Simulation summary

Crystal  Case  Theory  Remark  Segregation energy at the most stable site, relative to the most stable site in bulk Cu (negative = bound) [eV]
Mo at the Σ9 (221)[1-10] symmetric tilt grain boundary in fcc Cu  1.3 solute atoms per nm²  RPBE  the same calculation in r2SCAN missed its lab check  -0.08